{"formula": "GaAl7O12", "sg": "R-3", "xc": "r2SCAN meta-GGA", "field gradient Vzz (Ga) [×10²¹ V/m²]": 2.49, "field gradient's asymmetry (Ga)": 0.00, "quadrupole coupling size (Ga) [MHz]": 10.3, "highest NQR line (Ga) [MHz]": 5.15}
{"formula": "orthorhombic Sc₆RhAl₅", "sg": "Cmmm", "xc": "r2SCAN meta-GGA", "states at the Fermi level per eV per atom of its element (Sc 3d)": 0.44, "states at the Fermi level per eV per atom of its element (Rh 4d)": 0.43, "states at the Fermi level per eV per atom of its element (Al 3p)": 0.12}
{"formula": "monoclinic Ca₃Ir₂Ge₄", "sg": "C2/m", "xc": "r2SCAN meta-GGA", "plasma frequency [eV]": 3.02, "rms Fermi velocity [×10⁵ m/s]": 4.07, "resistivity times mean free path [×10⁻¹⁶ Ω m²]": 23.1, "lowest plasma frequency [eV]": 2.42, "highest plasma frequency [eV]": 3.37, "resistivity times mean free path along best axis [×10⁻¹⁶ Ω m²]": 19.5}
{"formula": "rhombohedral Cs₂NiPu₃O₁₂", "sg": "R-3m", "xc": "r2SCAN meta-GGA", "magnetisation [T]": 0.23}
{"formula": "monoclinic TaWO₅", "sg": "C2/c", "xc": "r2SCAN+U shifted to the HSE06 gap", "refractive index at 589 nm (along c)": 2.38, "refractive index at 589 nm (along b)": 2.52, "refractive index at 589 nm (perpendicular to the bc plane)": 2.94}
{"formula": "ZnScInTe3", "sg": "P21/m", "xc": "r2SCAN+rVV10", "mean Bader basin volume (Zn) [Å³]": 15.4, "mean Bader basin volume (Sc) [Å³]": 11.9, "mean Bader basin volume (In) [Å³]": 30.7, "mean Bader basin volume (Te) [Å³]": 40.6}
{"formula": "orthorhombic Ca(OH)F", "sg": "Pmn2₁", "xc": "r2SCAN meta-GGA", "field gradient Vzz (F) [×10²¹ V/m²]": -0.46, "field gradient's asymmetry (F)": 0.54}
{"formula": "monoclinic CeMo₂SbO₉", "sg": "C2/c", "xc": "r2SCAN+U", "net moment [μB/atom]": 0.1}
{"formula": "trigonal Cs₂NaCrH₆", "sg": "P-3m1", "xc": "r2SCAN meta-GGA", "mean Bader charge (Cs) [e]": 0.81, "mean Bader charge (Na) [e]": 0.83, "mean Bader charge (Cr) [e]": 1.23, "mean Bader charge (H) [e]": -0.61}
{"formula": "monoclinic Hf₃Ni₂Pt₂As₄", "sg": "Pm", "xc": "r2SCAN meta-GGA", "elastic constant (C44) [GPa]": 66.1, "elastic constant (C55) [GPa]": 40.6, "elastic constant (C66) [GPa]": 61.2, "elastic constant (C15) [GPa]": -15.7, "elastic constant (C25) [GPa]": -22.6, "elastic constant (C35) [GPa]": -24.0}
{"formula": "rhombohedral NiTeSe₂", "sg": "R-3m", "xc": "r2SCAN meta-GGA", "volume [Å³/atom]": 23}
{"formula": "hexagonal Nb₂Te₃Se", "sg": "P-6m2", "xc": "r2SCAN+rVV10", "states at Fermi level with spin-orbit coupling [per eV per atom]": 0.43}
{"formula": "Pr2RhNpO8", "sg": "P-1", "xc": "r2SCAN meta-GGA", "site moments without 4f moments (Rh) [μB]": 0.52, "site moments without 4f moments (Np) [μB]": -1.01}
{"formula": "monoclinic CsZnCrTe₃", "sg": "P2₁/m", "xc": "r2SCAN+rVV10", "electrons per atom (filled shells, Cs 5p)": 6.0, "band centre from the valence band top (filled shells, Cs 5p) [eV]": -9.23, "electrons per atom (filled shells, Zn 3d)": 10, "band centre from the valence band top (filled shells, Zn 3d) [eV]": -7.54, "electrons per atom (filled shells, Cr 3d)": 4.8, "band centre from the valence band top (filled shells, Cr 3d) [eV]": -2.13}
{"formula": "monoclinic Pb₆S₅", "sg": "C2/m", "xc": "r2SCAN+rVV10", "reflectance (450 nm) [%]": 46, "reflectance (550 nm) [%]": 42, "reflectance (633 nm) [%]": 35, "reflectance (650 nm) [%]": 35}
{"formula": "orthorhombic Rb₂CuI₂Cl₂", "sg": "Cmce", "xc": "r2SCAN+U+rVV10", "net moment [μB/atom]": 0.0}
{"formula": "orthorhombic LaNiGa₂", "sg": "Cmcm", "xc": "r2SCAN meta-GGA", "shear modulus [GPa]": 39.0, "Young's modulus [GPa]": 102, "Poisson ratio": 0.30, "density [g/cm³]": 7.26, "hydrostatic bulk modulus [GPa]": 85.1, "universal anisotropy index": 0.95}
{"formula": "orthorhombic Ba₃Rh₂Ga₉", "sg": "Immm", "xc": "r2SCAN meta-GGA", "states at the Fermi level per eV per atom of its element (Ba 5d)": 0.37, "states at the Fermi level per eV per atom of its element (Rh 4d)": 0.53, "states at the Fermi level per eV per atom of its element (Ga 4s)": 0.028, "states at the Fermi level per eV per atom of its element (Ga 4p)": 0.25}
{"formula": "tetragonal LaSnSe", "sg": "P4/nmm", "xc": "r2SCAN+rVV10", "colour CIELAB (L*)": 64, "colour CIELAB (a*)": 4, "colour CIELAB (b*)": -3, "colour CIELAB (C*)": 6}
{"formula": "tetragonal Y₂AuZn₇", "sg": "P-4m2", "xc": "r2SCAN meta-GGA", "colour CIELAB (L*)": 82, "colour CIELAB (a*)": 4, "colour CIELAB (b*)": 22, "colour CIELAB (C*)": 22}
{"formula": "tetragonal Cs₂CrCl₂F₄", "sg": "I4/mmm", "xc": "HSE06 hybrid DFT", "calculated least direct gap [eV]": 2.45}
{"formula": "tetragonal YMg₄Pd₅", "sg": "P4/mmm", "xc": "r2SCAN meta-GGA", "states at the Fermi level [per eV per atom]": 0.41}
{"formula": "monoclinic TaNb₂Se₆", "sg": "C2/m", "xc": "r2SCAN+rVV10", "calculated band gap with spin-orbit coupling [eV]": 0.00}
{"formula": "orthorhombic CuRh₂F₁₁", "sg": "Iba2", "xc": "r2SCAN+U+rVV10", "energy above hull [meV/atom]": 67, "density [g/cm³]": 4.15}